First-principles data

barium hafnium lead oxide Ba$_2$HfPbO$_6$ (space group P4/mmm, tetragonal), -1.2% strain applied along the [001] axis | r²SCAN | average volume per atom: 15 Å³/atom